crystal, system, theory, remark, E_seg vs. substitutional solute in bulk Ru (E_seg < 0: segregation favored) [eV]
sulfur impurity at the (202̄1)[12̄10] symmetric tilt boundary in hexagonal close-packed ruthenium, "Ru substitutional site, 1.3 Å off the boundary plane, 1 solute/0.72 nm²", r²SCAN, this method missed its lab check, -0.86